DFT results

- amorphous Si₀.₆₂H₀.₃₈ (mass density 1.868 g cm⁻³): r2SCAN+rVV10 (remark: a learned potential made the glass; this method failed its lab check; its conductivities tend to be low) thermal conductivity (Allen-Feldman, 600 K) 0.531 W/(m K)
- amorphous Sn₀.₈Hf₀.₂O₂: r2SCAN+rVV10 (remark: a learned potential made the glass; this method failed its lab check; its conductivities tend to be low) thermal conductivity (Allen-Feldman, 100 K) 0.418 W/(m K), thermal conductivity (Allen-Feldman, 150 K) 0.566 W/(m K), thermal conductivity (Allen-Feldman, 200 K) 0.674 W/(m K), thermal conductivity (Allen-Feldman, 250 K) 0.751 W/(m K), thermal conductivity (Allen-Feldman, 400 K) 0.875 W/(m K), thermal conductivity (Allen-Feldman, 500 K) 0.913 W/(m K)
- amorphous Se₆₀Sb₂₃Ga₁₇: r2SCAN+rVV10 (remark: a learned potential made the glass; this method failed its lab check; its conductivities tend to be low) thermal conductivity (Allen-Feldman, 100 K) 0.158 W/(m K), thermal conductivity (Allen-Feldman, 150 K) 0.171 W/(m K), thermal conductivity (Allen-Feldman, 200 K) 0.176 W/(m K), thermal conductivity (Allen-Feldman, 250 K) 0.178 W/(m K), thermal conductivity (Allen-Feldman, 400 K) 0.181 W/(m K), thermal conductivity (Allen-Feldman, 500 K) 0.182 W/(m K)
- amorphous C₀.₃₁N₀.₂₈Si₀.₂₄H₀.₁₇ (mass density 2.571 g cm⁻³): r2SCAN+rVV10 (remark: a learned potential made the glass; this method failed its lab check; its conductivities tend to be low) thermal conductivity (Allen-Feldman, 100 K) 0.436 W/(m K), thermal conductivity (Allen-Feldman, 150 K) 0.704 W/(m K), thermal conductivity (Allen-Feldman, 200 K) 0.908 W/(m K), thermal conductivity (Allen-Feldman, 250 K) 1.06 W/(m K), thermal conductivity (Allen-Feldman, 400 K) 1.31 W/(m K), thermal conductivity (Allen-Feldman, 500 K) 1.39 W/(m K)
- amorphous In75Si19Sn6 oxide: r2SCAN+rVV10 (remark: a learned potential made the glass; this method failed its lab check; its conductivities tend to be low) thermal conductivity (Allen-Feldman, 600 K) 0.803 W/(m K)
- amorphous C₀.₅₄H₀.₃₇Si₀.₀₉ (mass density 2.378 g cm⁻³): r2SCAN+rVV10 (remark: a learned potential made the glass; the glass is under strong stress; this method failed its lab check; its conductivities tend to be low) thermal conductivity (Allen-Feldman, 600 K) 1.49 W/(m K)
- amorphous S₄₉Se₃₃Ga₁₈: r2SCAN+rVV10 (remark: a learned potential made the glass; this method failed its lab check; its conductivities tend to be low) thermal conductivity (Allen-Feldman, 100 K) 0.142 W/(m K), thermal conductivity (Allen-Feldman, 150 K) 0.152 W/(m K), thermal conductivity (Allen-Feldman, 200 K) 0.156 W/(m K), thermal conductivity (Allen-Feldman, 250 K) 0.159 W/(m K), thermal conductivity (Allen-Feldman, 400 K) 0.162 W/(m K), thermal conductivity (Allen-Feldman, 500 K) 0.162 W/(m K)
- amorphous ZnO-doped SiO₂ (5 mol% ZnO): r2SCAN+rVV10 (remark: a learned potential made the glass; this method failed its lab check; its conductivities tend to be low) thermal conductivity (Allen-Feldman, 100 K) 0.453 W/(m K), thermal conductivity (Allen-Feldman, 150 K) 0.630 W/(m K), thermal conductivity (Allen-Feldman, 200 K) 0.754 W/(m K), thermal conductivity (Allen-Feldman, 250 K) 0.844 W/(m K), thermal conductivity (Allen-Feldman, 400 K) 1.01 W/(m K), thermal conductivity (Allen-Feldman, 500 K) 1.06 W/(m K)
- amorphous Al₂O₃-HfO₂-WO₃ (30.7 mol% Al₂O₃ and 22.2 mol% WO₃, balance HfO₂): r2SCAN+rVV10 (remark: a learned potential made the glass; this method failed its lab check; its conductivities tend to be low) thermal conductivity (Allen-Feldman, 100 K) 0.348 W/(m K), thermal conductivity (Allen-Feldman, 150 K) 0.498 W/(m K), thermal conductivity (Allen-Feldman, 200 K) 0.613 W/(m K), thermal conductivity (Allen-Feldman, 250 K) 0.700 W/(m K), thermal conductivity (Allen-Feldman, 400 K) 0.851 W/(m K), thermal conductivity (Allen-Feldman, 500 K) 0.901 W/(m K)
- amorphous Ge₄₃Te₃₈Ag₁₉: r2SCAN+rVV10 (remark: a learned potential made the glass; this method failed its lab check; its conductivities tend to be low) thermal conductivity (Allen-Feldman, 100 K) 0.173 W/(m K), thermal conductivity (Allen-Feldman, 150 K) 0.181 W/(m K), thermal conductivity (Allen-Feldman, 200 K) 0.185 W/(m K), thermal conductivity (Allen-Feldman, 250 K) 0.186 W/(m K), thermal conductivity (Allen-Feldman, 400 K) 0.188 W/(m K), thermal conductivity (Allen-Feldman, 500 K) 0.189 W/(m K)
- amorphous Ge₃₅Te₃₄As₃₁: r2SCAN+rVV10 (remark: a learned potential made the glass; this method failed its lab check; its conductivities tend to be low) thermal conductivity (Allen-Feldman, 100 K) 0.151 W/(m K), thermal conductivity (Allen-Feldman, 150 K) 0.159 W/(m K), thermal conductivity (Allen-Feldman, 200 K) 0.163 W/(m K), thermal conductivity (Allen-Feldman, 250 K) 0.165 W/(m K), thermal conductivity (Allen-Feldman, 400 K) 0.167 W/(m K), thermal conductivity (Allen-Feldman, 500 K) 0.167 W/(m K)
- amorphous Sn44Si29Zn15In12 oxide: r2SCAN+rVV10 (remark: a learned potential made the glass; this method failed its lab check; its conductivities tend to be low) thermal conductivity (Allen-Feldman, 600 K) 0.792 W/(m K)
- amorphous Si₀.₅₄N₀.₄₆ (mass density 2.725 g cm⁻³): r2SCAN+rVV10 (remark: a learned potential made the glass; this method failed its lab check; its conductivities tend to be low) thermal conductivity (Allen-Feldman, 100 K) 0.458 W/(m K), thermal conductivity (Allen-Feldman, 150 K) 0.706 W/(m K), thermal conductivity (Allen-Feldman, 200 K) 0.880 W/(m K), thermal conductivity (Allen-Feldman, 250 K) 1.00 W/(m K), thermal conductivity (Allen-Feldman, 400 K) 1.20 W/(m K), thermal conductivity (Allen-Feldman, 500 K) 1.26 W/(m K)
- amorphous As26Se41S33: r2SCAN+rVV10 (remark: a learned potential made the glass; this method failed its lab check; its conductivities tend to be low) thermal conductivity (Allen-Feldman, 600 K) 0.151 W/(m K)
- amorphous As5Te58Se37: r2SCAN+rVV10 (remark: a learned potential made the glass; this method failed its lab check; its conductivities tend to be low) thermal conductivity (Allen-Feldman, 600 K) 0.142 W/(m K)
- amorphous Al87Mg13 oxide: r2SCAN+rVV10 (remark: a learned potential made the glass; this method failed its lab check; its conductivities tend to be low) thermal conductivity (Allen-Feldman, 100 K) 0.580 W/(m K), thermal conductivity (Allen-Feldman, 150 K) 0.924 W/(m K), thermal conductivity (Allen-Feldman, 200 K) 1.19 W/(m K), thermal conductivity (Allen-Feldman, 250 K) 1.38 W/(m K), thermal conductivity (Allen-Feldman, 400 K) 1.70 W/(m K), thermal conductivity (Allen-Feldman, 500 K) 1.80 W/(m K)
- amorphous SiO₂-BaO (28 mol% BaO, balance SiO₂): r2SCAN+rVV10 (remark: a learned potential made the glass; this method failed its lab check; its conductivities tend to be low) thermal conductivity (Allen-Feldman, 100 K) 0.335 W/(m K), thermal conductivity (Allen-Feldman, 150 K) 0.441 W/(m K), thermal conductivity (Allen-Feldman, 200 K) 0.517 W/(m K), thermal conductivity (Allen-Feldman, 250 K) 0.573 W/(m K), thermal conductivity (Allen-Feldman, 400 K) 0.677 W/(m K), thermal conductivity (Allen-Feldman, 500 K) 0.716 W/(m K)
- amorphous Si₀.₉Al₀.₁O₁.₄₂N₀.₃₅: r2SCAN+rVV10 (remark: a learned potential made the glass; this method failed its lab check; its conductivities tend to be low) thermal conductivity (Allen-Feldman, 100 K) 0.446 W/(m K), thermal conductivity (Allen-Feldman, 150 K) 0.661 W/(m K), thermal conductivity (Allen-Feldman, 200 K) 0.817 W/(m K), thermal conductivity (Allen-Feldman, 250 K) 0.932 W/(m K), thermal conductivity (Allen-Feldman, 400 K) 1.14 W/(m K), thermal conductivity (Allen-Feldman, 500 K) 1.21 W/(m K)
- amorphous K₂O/TiO₂-doped SiO₂ (7 mol% K₂O and 6.4 mol% TiO₂): r2SCAN+rVV10 (remark: a learned potential made the glass; the cells have voids; this method failed its lab check; its conductivities tend to be low) thermal conductivity (Allen-Feldman, 100 K) 0.423 W/(m K), thermal conductivity (Allen-Feldman, 150 K) 0.579 W/(m K), thermal conductivity (Allen-Feldman, 200 K) 0.686 W/(m K), thermal conductivity (Allen-Feldman, 250 K) 0.764 W/(m K), thermal conductivity (Allen-Feldman, 400 K) 0.903 W/(m K), thermal conductivity (Allen-Feldman, 500 K) 0.955 W/(m K)
- amorphous Al₀.₆Si₀.₄O₁.₀₂N₀.₄₆: r2SCAN+rVV10 (remark: a learned potential made the glass; this method failed its lab check; its conductivities tend to be low) thermal conductivity (Allen-Feldman, 100 K) 0.508 W/(m K), thermal conductivity (Allen-Feldman, 150 K) 0.801 W/(m K), thermal conductivity (Allen-Feldman, 200 K) 1.03 W/(m K), thermal conductivity (Allen-Feldman, 250 K) 1.19 W/(m K), thermal conductivity (Allen-Feldman, 400 K) 1.48 W/(m K), thermal conductivity (Allen-Feldman, 500 K) 1.57 W/(m K)
- amorphous Zn67Ga25In8 oxide: r2SCAN+rVV10 (remark: a learned potential made the glass; this method failed its lab check; its conductivities tend to be low) thermal conductivity (Allen-Feldman, 600 K) 0.853 W/(m K)
- amorphous Si₀.₆₁Y₀.₃₉O₀.₆N₀.₈: r2SCAN+rVV10 (remark: a learned potential made the glass; this method failed its lab check; its conductivities tend to be low) thermal conductivity (Allen-Feldman, 100 K) 0.395 W/(m K), thermal conductivity (Allen-Feldman, 150 K) 0.563 W/(m K), thermal conductivity (Allen-Feldman, 200 K) 0.685 W/(m K), thermal conductivity (Allen-Feldman, 250 K) 0.775 W/(m K), thermal conductivity (Allen-Feldman, 400 K) 0.932 W/(m K), thermal conductivity (Allen-Feldman, 500 K) 0.986 W/(m K)
- amorphous Te₆₀Si₂₃As₁₇: r2SCAN+rVV10 (remark: a learned potential made the glass; this method failed its lab check; its conductivities tend to be low) thermal conductivity (Allen-Feldman, 600 K) 0.118 W/(m K)
- amorphous ZnO-Al₂O₃-In₂O₃-SiO₂ (16.1 mol% Al₂O₃, 8.1 mol% In₂O₃ and 7.5 mol% SiO₂, balance ZnO): r2SCAN+rVV10 (remark: a learned potential made the glass; this method failed its lab check; its conductivities tend to be low) thermal conductivity (Allen-Feldman, 600 K) 0.842 W/(m K)